KAg$_{5}$F$_{8}$ (potassium silver fluoride) (P1, No. 1)
functional: r2SCAN meta-GGA
m$_{h}$ at 3° to [100]: 1.8 m₀
hole effective mass m$_{h}$* at 7° from [010]: 3.7 m₀

intermetallic Ca$_{2}$NiIr$_{2}$ (Immm, No. 71)
functional: r2SCAN meta-GGA
lightness (L*): 76
colour parameter a*: 3
b*: 1
CIELAB chroma C*: 3